| Formula | Case | Method | Remark | Result |
|---|---|---|---|---|
| a-HfO$_2$ with an OH site density of 6.7 sites/nm² | reaction O-H* + HfCp(OMe)3 → O-Hf(OMe)3* + CpH (HfCp(OMe)3 = (cyclopentadienyl)trimethoxohafnium) at a full inhibitor layer of (dimethylamino)trimethylsilane (bound by SiMe3(NMe2) + H* → SiC3H9* + C2H7N; 2.5 per nm²), less one molecule per cell,, 1.19 nm² supercell | r²SCAN+rVV10 | not checked against measurements; one patch of a glass that a learned potential made | apparent activation energy relative to the separated reactants -0.67 eV; E$_{TS}$ − E$_{IS}$, with the adsorbed state as initial state (IS) 0.95 eV; transition-state energy difference between the inhibited and uninhibited surfaces (inhibited − uninhibited, each at its best site) 0.99 eV; reaction energy before product desorption, relative to the separated reactants -2.33 eV; overall reaction energy, separated reactants to separated products -1.81 eV |
| clean TiN(100) | reaction Ru(cymene)(chd) → Ru(cymene)* + chd* (Ru(cymene)(chd) = (1,3-cyclohexadiene)(p-cymene)ruthenium) at a full inhibitor layer of acetylacetone (enol) (bound by Hacac → C5H7O2* + ½ H2; 3.4 per nm²), less one molecule per cell,, 1.78 nm² supercell | rev-vdW-DF2//r²SCAN+rVV10 | not checked against measurements; from a constrained structure, not a true saddle; its electronic state is in doubt | E$_{TS}$ − E$_{IS}$, with the adsorbed state as initial state (IS) 5.17 eV |